Crystal  Space group  Method  Volume per atom [Å3/atom]
Cu3Ag17  P1  DFT (r2SCAN)  16
Ba3Ga2Sb4  C2/m  r2SCAN+rVV10  34
Fe3Te4  R-3  DFT (r2SCAN)  23
Rb4Pa3US12  Im-3m  r2SCAN+rVV10  29
BaPdAuZn  R3m  DFT (r2SCAN)  24
CsTiGeI6  C2  r2SCAN+U+rVV10  46
Ca3CuAl3  C2/m  DFT (r2SCAN)  25
C27H33N3O5  P1  r2SCAN+rVV10  8